First-principles data

Calculations on a (11-20)-cut slab of BiNaRbTl (about 11 Å thick (on the ordered crystal's own axes), with K for the outermost Na) with r2SCAN yield a valence band maximum below the vacuum level of 2.45 eV.

Calculations on the (100) face of Mg2O3Zn [Cmc21] (9.8 Å film) with TASK yield a valence band maximum below the vacuum level of 5.32 eV.

Calculations on the (11-20) surface of CdInSbS [R3m] (4.4 Å film) with PBEsol+D3(BJ) yield a valence band maximum below the vacuum level of 5.29 eV.

With rVV10, we obtain for a 2D slab of In2Te5 [C2/m] (3 layers) a valence band maximum below the vacuum level of 5.06 eV.

With HSE06, we obtain for the (010) face of AuCoK2O4 [Amm2] (4.4 Å film) a valence band maximum below the vacuum level of 4.58 eV.

Calculations on the (100) surface of Pb2SnSSe2 [Imm2] (6.3 Å film) with N12 yield a valence band maximum below the vacuum level of 4.25 eV.

With PBEsol, we obtain for the (100) face of ordered Cd0.6Hg0.4S0.6Se0.4 [C2] (9.4 Å film) a valence band maximum below the vacuum level of 5.84 eV.

With r2SCAN, we obtain for the (110) surface of Ba2HoTaO6 [Fm-3m] (5.9 Å film) a valence band maximum below the vacuum level of 5.12 eV.